Computed values

Within r2SCAN+rVV10, rhombohedral Sb₂Te₃ [R-3m] (tetradymite structure, shear on the (0001) plane in the [1-100] direction, all other stress components relaxed) (remark: this method missed its lab check) is found to have an ideal shear strength (ISS) taken as the first peak in true stress of 0.49 GPa and a ratio of ideal shear strength to shear modulus of 0.030. Within HSE06-D3(BJ)//r2SCAN+rVV10, the etch step HCl(g) → Cl (on 2 La) + H (on 1 OH) (HCl splitting its H-Cl bond, starting over La and O) on hydroxylated hexagonal La2O3(0001), with 10.0 OH per nm² (simulation box with 1.20 nm² in-plane area) (remark: not checked against measurements; other bonds change too; the surface has many forms, and lower ones may exist; the surface is metastable, as it has a lower form) is found to have a lowest-energy-product ΔE for the same dissociation, from separated reactants, bonding may differ from the equation of -2.32 eV. Within rev-vdW-DF2, gaseous Ti2(OiPr)4Cl4 in the saturated vapor over solid Ti2(OiPr)4Cl4 (P21/c molecular crystal with 2 formula units in the primitive unit cell) (remark: this method missed its lab check on differences between like compounds; melting and decomposition are ignored; this method overstates metal-organics' vapor pressures, on average over tenfold; a very soft mode may overstate the entropy and pressure; this functional's sublimation energies depend on the pseudopotentials) is found to have a mole fraction at the temperature giving a vapor pressure of 1 Torr of 1.8e-07. diffusion of the pair of substitutional Al and a vacancy on Co sites along the Σ11 (113)[1-10] symmetric tilt grain boundary in fluorite CoSi2 was studied in RPBE (remark: not checked against measurements; the defect's lowest form includes an antisite, and might come apart; a path might leave an antisite behind; may depend on the cell's width; a lower path may exist), where its migration barrier along [1-10] equals 3.21 eV, its migration barrier along [33-2] equals 3.21 eV, its excess migration barrier over bulk for the easiest direction equals 0.87 eV and its migration barrier in the easiest direction minus the bulk's, plus the segregation energy equals -0.89 eV. The reaction 1/2 O2(g) → O(surface) on initially bare ZrN(100), after adsorbing 4.8 O per nm² (0.84 nm² cell) was studied in r2SCAN+rVV10 (remark: not checked against measurements; a rebuilt layer, which a real surface needn't reach), where its cumulative average reaction energy up to this coverage, starting from zero equals -4.31 eV and its interval-averaged reaction energy (coverage from 2.4/nm² to the current coverage) equals -4.94 eV. Within HSE06 + transition-state theory with r2SCAN prefactors, V_O defect in amorphous In-Ga-Zn oxide, In/Ga/Zn = 1/1/2 (average over sites) (remark: a learned potential made the glass; not checked against measurements) is found to have a log₁₀ Γv (Γv in s⁻¹), minimum-barrier vacancy hop, charge +2, T = 100 °C of 4.2. Within rev-vdW-DF2//r2SCAN+rVV10, the reaction AlMe2(OiPr) → AlMe(OiPr)* + Me* (dissociative adsorption) on bare Ge(100) with asymmetric dimers in a p(2×2) arrangement (slab model with a 1.28 nm² lateral cell) (remark: not checked against measurements) is found to have an adsorption energy before reaction, E(adsorbed) − E(separated) of -1.65 eV, a reaction energy relative to the separated reactants of -1.62 eV and a ΔE_rxn from the separated reactants to the product, at the most favourable site found of -1.88 eV. Within DFT-r2SCAN, Lu-substituted InGaZnO₄ (R3m, 11.1% of the Ga sublattice, 1.4×10²¹ cm⁻³) (crystal with separate Ga and Zn layers, neutral dopants in a periodic supercell, undoped r2SCAN lattice parameters, without SOC) (remark: not checked against measurements) is found to have an impurity potential seen by electrons 1.51 eV from EC at a crystal momentum transfer of 0.73 Å⁻¹ (rms matrix element × V_cell) of 48 eV Å³. Within DFT-r2SCAN, a Zn atom (bonded to 3 O and 1 H; to 4 O without the defect; 1.84 Å from the defect) at an O vacancy holding one H (charge +1; as H on metal; the missing O was bonded to 2 In and 2 Zn; nearest metals Zn at 1.9 Å, Zn at 2.2 Å, In at 2.4 Å, In at 2.4 Å and Zn at 3.1 Å) in indium zinc oxide (amorphous, 1 In per 3 Zn) (remark: not checked against measurements; a learned potential made the glass; without the cell's charged background, about 0.2 eV higher per unit of positive charge; with the core hole its sign may differ) is found to have a Zn 1s XPS binding energy shift (initial-state approximation) referenced to the mean of all Zn sites in the defect-free film of 0.85 eV and a Zn 1s binding energy shift in the initial-state approximation, relative to the same atom without the defect of 0.59 eV. Within RPBE, an O vacancy near the interface of HfO2 on Si(001) (6.5 Å into the amorphous HfO2 from interface 1, the upper (001) face of Si against HfO2, total charge 0, reaction: the O vacancy + H2 → 2 H on its cations) (remark: one path at one site in one model; the start was held apart, and is no minimum; the H2 is bound to the site; not checked against measurements) is found to have a formation energy of the initial state from the neutral site and gas-phase H₂ of 1.05 eV. Within transition-state theory on HSE06-D3(BJ)//r2SCAN+rVV10, the reaction O-Si(SiCl3)Cl2* + OH → O-Si(SiCl3)Cl(OH)* + Cl (ligand's substitution by a radical; following O-H* + Si2Cl6 → O-Si(SiCl3)Cl2* + HCl; the grafted Si is bonded to one O of the surface; SiCl3 = trichlorosilyl) on (101) face of α-cristobalite (SiO₂) bearing 4.9 single silanols (≡Si–OH) per square nanometre (simulation box cross-sectional area: 1.63 nm2) (remark: not checked against measurements; a barrierless path may exist) is found to have a log10 of the gas-surface reaction rate per available site (s⁻¹) at a reactant partial pressure of 1 Torr and 100 °C of 2.9, a log10 of the gas-surface reaction rate per available site (s⁻¹) at a reactant partial pressure of 1 Torr and 200 °C of 2.8, a log10 of the gas-surface reaction rate per available site (s⁻¹) at a reactant partial pressure of 1 Torr and 300 °C of 2.8 and a log10 of the gas-surface reaction rate per available site (s⁻¹) at a reactant partial pressure of 1 Torr and 400 °C of 2.9. Within detailed balance with unit sticking on RPBE//rev-vdW-DF2, IrF₅/Ir(100) (remark: the same calculation in rev-vdW-DF2 missed its lab check on binding energies) is found to have a lg(k_des/s⁻¹) at T = 200 °C of -9.7, a lg(k_des/s⁻¹) at T = 300 °C of -4.8 and a lg(k_des/s⁻¹) at T = 400 °C of -1.4.